r2SCAN+rVV10 predicts that the etch step (*O)Si(CH3)3 + COF2(g) → (*O)SiF(CH3)2 + CH3(COF)(g) (COF2 replacing CH3) on α-cristobalite SiO₂(101) with 2.4 -OSi(CH3)3 nm⁻² and 2.4 OH nm⁻² (1.63 nm² slab cell) (remark: this method missed its lab check on barriers; the saddle may be that of another motion) has a forward activation barrier starting from the adsorbed reactant of 1.61 eV, a saddle-point energy relative to the separated reactants of 1.25 eV, an activation energy of the reverse reaction, measured from the adsorbed products of 3.80 eV and a max_(i<j) (E_j − E_i) along the reaction path, including desorption of 1.61 eV.
CCSD(T)//ωB97X-D3(BJ) predicts that gaseous nBu (name: butyl radical) (remark: the ion is at best metastable) has an adiabatic electron affinity (AEA) of 0.01 eV.
HSE06 on r2SCAN geometries gives the 4H polytype of SiC (P6₃mc) with aluminum substituted for 2.78% of its carbon atoms (1.3×10²¹ dopants per cm³) (charge-neutral periodic doping, quasicubic site bonded to 4 silicon atoms, cell fixed to the undoped r2SCAN lattice, dopant site symmetry 3m, no spin-orbit interaction) (remark: not checked against measurements; another form is close in energy, and other methods may prefer it) a projection of the CBM state onto Al of 1.7 % and a conduction band edge spin splitting (minority minus majority) of 0.024 eV.
DFT-HSE06 gives Ir on Si's site in 3C-SiC (F-43m) a zero-phonon line (ZPL) for hole capture at q = 0 of 1.86 eV, a d_FC (hole capture, initial charge state 0) of 0.29 eV, an average phonon energy for hole capture in charge state 0 of 87 meV, a lower limit on the Huang–Rhys factor for hole capture by a center of charge 0 of 3.3, a crossing-point barrier for nonradiative multiphonon hole capture by the center in charge state 0 of 2.16 eV and a PL band maximum ħω_max for radiative capture of a VBM hole in charge state 0 of 1.57 eV.
scalar-relativistic MP2 predicts that a neutral Li atom interacting with a neutral Cd atom in vacuum (lowest-lying state found, measured from the free-atom dissociation limit) (remark: not checked against measurements) has an interaction energy at a separation of 2.4 Å of 0.273 eV and an interaction energy at a separation of 2.6 Å of 0.110 eV.
r2SCAN with HSE06 band edges + a polaron self-interaction correction gives lithium on the indium site in rhombohedral GaInZnO₄ (R3m) a ZPL of the conduction-band-to-defect transition (initial charge state -1) of 1.74 eV, a reorganisation energy λ for electron capture by a centre of charge -1 of 0.98 eV, a mean phonon energy E_ph for capture of an electron by the -1 charge state of 47 meV, a lower limit on the Huang–Rhys factor for electron capture by a center of charge -1 of 20.9, a classical electron capture barrier for charge state -1 of 0.15 eV and a PL FWHM (300 K, electron capture, initial charge -1) of 0.60 eV.
r2SCAN+rVV10 gives bare Cu2O(111) (1.24 nm² cell) a highest occupied energy level of the slab with respect to vacuum of -5.03 eV and a CBM of the slab vs. vacuum of -4.17 eV.
r2SCAN-D4//ωB97X-D3(BJ) gives BrF₂⁻ formation by electron attachment to gas-phase BrF₃ with loss of a neutral fluorine atom (remark: not checked against measurements) a thermochemical threshold E_th(0 K) of -1.98 eV.
DD-RSH-CAM gives an arsenic interstitial in polar orthorhombic HfO₂ (Pca2₁) a minimum As–O interatomic distance in charge state +5 of 1.78 angstrom, a minimum As–O interatomic distance in charge state +3 of 1.71 angstrom, a minimum As–O interatomic distance in charge state +1 of 1.80 angstrom and a minimum As–O interatomic distance in charge state -1 of 1.84 angstrom.
r2SCAN+rVV10 predicts that the reaction Si-H + CH3OH → Si-OCH3 + H2 of one molecule with one Si-H bond in amorphous silicon nitride with 20 at.% incorporated H (SiN:H, simulated as Si₄₄N₆₂H₂₆) (at one 1.47 Å bond picked as typical, with the attacked Si bonded to H at 1.47, N at 1.69, N at 1.70 and N at 1.71 Å, and the leaving H to 1 Si, before the molecule comes) (remark: the glass is a bond-switching model) has a q_Bader(attacked Si) of 3.02 e and an AIM charge on the departing hydrogen atom of -0.68 e.
a mean-field microkinetic model on r2SCAN+rVV10//rev-vdW-DF2 (worse than guessing on published processes) predicts that thermal ALD of Ru on Ru(0001) from Ru(CH2CHCH2)2(cod), then O3, then H2 (doses: 10 Pa for 2 s then 100 Pa for 10 s then 100 Pa for 10 s, with 5 s purges, cod: 1,5-cyclooctadiene) (remark: this model missed its lab check; the model has no sink for the precursor's carbon, so any that stays limits growth; no sign that the precursor is stable) has an ALD window upper limit (scan range 50–400 °C) of 400 °C.
r2SCAN on HSE06 geometries gives Ge on Si's site in Si2N2O (Cmc21) (charge -1, spin 1/2, about C1 symmetry, nucleus: Si with 1 O at 1.63 Å and 3 N at 1.69 to 1.74 Å, 3.1 Å from the atom with the most spin) (remark: this charge is never the stable one) a Voronoi spin population of the atom of 0.008 electrons.
HSE06 on r2SCAN geometries predicts that SiGe (F-43m) with C on 6.25% of the Ge sites (1.5×10²¹ cm⁻³) (ordered alloy, periodic array of neutral dopants, at the undoped r2SCAN lattice, no spin-orbit coupling) (remark: not checked against measurements) has a ΔE_V on doping (host-core aligned) of -0.029 eV, a spectral weight retained by the valence band edge of 92 %, a proportion of the VBM wavefunction residing on C of 2.3 %, a ΔE_C on doping (host-core aligned) of -0.038 eV, a remaining spectral weight at the bottom of the conduction band of 94 % and a projection of the CBM state onto C of 1.8 %.
DFT-r2SCAN gives an O vacancy in the near-interface region of SiO₂ on strained Si₀.₇₅Ge₀.₂₅(110) (matched to Si) (5.5 Å from interface 2 in a-SiO₂, coordinated by 2 Si) (remark: one site in one model; one charge is only metastable; not converged with the cell's size; the same calculation in HSE06 missed its lab check) a Fermi level position above the Si₀.₇₅Ge₀.₂₅ VBM where the stable charge state changes between +2 and +1 of -0.87 eV and a Fermi level position above the Si₀.₇₅Ge₀.₂₅ VBM where the stable charge state changes between +2 and 0 of -1.43 eV.
r2SCAN+rVV10//rev-vdW-DF2 gives the reaction WCl5* + AlH2* → WCl4* + AlH2Cl* on W(110) (remark: this method puts whole depositions too far uphill) a reaction energy for separately adsorbed reactants and products of -1.00 eV.
harmonic transition-state theory on r2SCAN+rVV10//rev-vdW-DF2 gives Mo((CH₃)₃CN)Cl₂* → MoCl₂* + (CH₃)₃CN* on Mo(110) (remark: the same calculation in rev-vdW-DF2 missed its lab check on barriers) a log10 of the reverse rate coefficient in s⁻¹ per surface site at 300 °C, for unit coverages of the reacting species of 0.2.
rev-vdW-DF2 gives an adsorption layer of C₆H₆ on the (210) facet of TiSi (silicon termination, cell edges b < c < a) (slab cell with a surface area of 1.95 nm²) (remark: not checked against measurements) a ΔE_ads per adsorbate (mean, 4.1 nm^-2, negative = exothermic) of -0.62 eV.
RPBE on r2SCAN+rVV10 geometries predicts that one Ta atom on a free-standing 1H-WSe₂ monolayer with a top-bottom Se vacancy pair at the closest possible separation (remark: the same calculation in r2SCAN+rVV10 missed its lab check) has a −ΔE_ads at the most stable site, relative to the free atom of 5.01 eV, an energy of the transition state for crossing the sheet, with the free atom as zero of -2.63 eV, an energy relative to an adatom on the pristine sheet at its deepest site of -3.82 eV and an energy change from an adatom on the pristine sheet to the transition state for crossing the sheet of -1.44 eV.
LAK on r2SCAN geometries gives an O atom (neighbours Ga at 1.81 Å (which has 4 O), Zn at 1.88 Å (4 O), Zn at 1.91 Å (4 O); 2.96 Å from the defect) at an O vacancy (charge +2; the missing O was bonded to 1 Ga and 3 Zn; nearest metals Zn at 2.0 Å, Zn at 2.5 Å, Zn at 2.7 Å, Ga at 2.8 Å and Ga at 3.1 Å) in a-InGaZnO (In:Ga:Zn = 1:3:6) (remark: such values missed their lab check; a learned potential made the glass; includes a lasting rearrangement of the glass; the sign means little, as η is near 1) a ¹⁷O C_Q of 3.97 MHz and an asymmetry η_Q of the quadrupole coupling tensor of 0.99.
transition-state theory on rev-vdW-DF2//r2SCAN+rVV10 (no better than guessing on published processes) gives the initial uptake of bis(cyclopentadienyl)ruthenium after the inhibitor pyridine (100 Pa; a layer with a one-molecule gap in each cell wherever it stays) on bare TiN(100) compared with a-Si₃N₄ terminated by 4.3 NH₂ and 4.3 NH groups per nm² (precursor gas at 10 Pa) (remark: this method missed its lab check on sticking probabilities; first steps on ideal surfaces, not a film's selectivity; one patch of a glass that a learned potential made; the limits are for a further step that takes 1 s or no time; the slab has a lower form; this approach missed its lab check on selectivity; uptake on TiN(100) is rough) a lower-bound estimate of the decadic logarithm of the uptake-rate ratio of TiN(100) to Si₃N₄ at 150 °C of -9.9, a lower-bound estimate of the decadic logarithm of the uptake-rate ratio of TiN(100) to Si₃N₄ at 250 °C of -10.3, a lower-bound estimate of the decadic logarithm of the uptake-rate ratio of TiN(100) to Si₃N₄ at 350 °C of -9.0, an upper limit of log10 of the uptake rate on TiN(100) over that on Si₃N₄ at 150 °C of 0.9, an upper limit of log10 of the uptake rate on TiN(100) over that on Si₃N₄ at 250 °C of 0.9 and an upper limit of log10 of the uptake rate on TiN(100) over that on Si₃N₄ at 350 °C of 0.9.
r2SCAN ΔSCF on r2SCAN+rVV10 geometries gives a Sn atom (bonded to 4 O, and to O of the surface) of intact adsorbed Sn(OMe)4 on hydroxylated α-Al₂O₃ (0001) facet with bridge-bonded OH at a surface concentration of 15.3/nm² (at a coverage of 0.73/nm²) (remark: its lab check passed, but had no case like this; its calibration, in a metal, may not carry over) a Sn 3d5/2 core ionization energy (relative to the vacuum level of the surface with no adsorbate, calibrated using one experimental peak) of 491.42 eV.
DFT-HSE06 predicts that wurtzite AlN with Dy on 4.17% of the cation sites (stress-free, one quasi-random Al46Dy2N48 cell, single domain) (remark: not checked against measurements) has an e33 of 1.59 C/m², an e31 of -0.62 C/m², an e15 of -0.34 C/m² and an e31,f of -1.13 C/m².
ωB97M-V//r2SCAN+rVV10 gives the reaction Ge2H6 → GeH2(GeH3)* + H* (opening one of the surface's Si-Si bonds) on Cl-terminated Si(100)-(2×1), one Cl per surface dimer atom (in-plane cell area 1.18 nm²) (remark: not checked against measurements) a reaction energy with the products still adsorbed, referenced to the separated reactants of 0.35 eV.
DFT-r2SCAN gives hydrogen interstitial (H_i) in amorphous In-Zn oxide with In:Zn = 5:1 (charge +1 (hydroxyl), O–In bond lengths 2.24, 2.37 and 2.46 Å, H to next O 2.45 Å) (remark: a learned potential made the glass; this method's wavenumbers just missed their lab check) a harmonic O–H bond-stretching wavenumber of 3660 cm^-1, a length of the O–H bond of 0.971 angstrom and a Bader charge of H of 0.57 e.